Simulation summary

At the r²SCAN level, Sc5Sn3Si (P63/mcm) shows an EFG Vzz (Sn) of 10.2 ×10²¹ V/m², a tin electric field gradient (EFG) asymmetry parameter of 0.94, an EFG Vzz (Si) of 4.81 ×10²¹ V/m² and a silicon electric field gradient (EFG) asymmetry parameter of 0.02.

At the r²SCAN level, Nb5WMn4 (P4/mmm) shows a R(450 nm) of 61 %, a R(550 nm) of 62 %, a R(633 nm) of 63 % and a R(650 nm) of 63 %.

According to r²SCAN, Al₂C₃N₃Zr₈ (P3̄m1, trigonal) has a bare conduction-electron plasma energy Ep of 2.62 eV, a smallest principal value of unscreened ħω_p of 1.94 eV, a lowest plasmon frequency of 15.60 eV, a plasmonic quality factor −ε1/ε2 at 633 nm of 0.01, a total solar absorptance of an opaque surface of 44 % and a T_lum (film thickness 10 nm) of 24 %.

According to r²SCAN, C₂HfTa₃ (P3̄m1, trigonal) has a NN Ta–C separation of 2.19 Å and a NN Hf–C separation of 2.27 Å.

At the r²SCAN level, GaSi₃Y₂ (Imm2, orthorhombic) shows an elastic constant C11 of 141 GPa, an elastic constant C12 of 50.2 GPa, an elastic constant C13 of 81.2 GPa, an elastic constant C22 of 117 GPa, an elastic constant C23 of 77.7 GPa and an elastic constant C33 of 164 GPa.

According to r²SCAN, IrMo₂Ta₃ (Cmmm, orthorhombic) has a N(EF) with SOC of 0.35 per eV per atom.

According to r2SCAN+rVV10, C₈H₅F (P2₁/c, monoclinic) has an electron DOS effective mass of 4.4 m_0, a NC (300 K) of 2.3e+20 per cm³, a CB1–CB2 separation of 0.00 eV, an effective mass of a hole (m*h) of 5.7 m_0, a valence-band density-of-states effective mass of 4.8 m_0 and an effective density of states in the valence band at 300 K of 2.6e+20 per cm³.

At the r2SCAN+U level, cubic CrF₆KRb₂ shows a site-projected magnetic moment of Cr of 2.41 μ_B.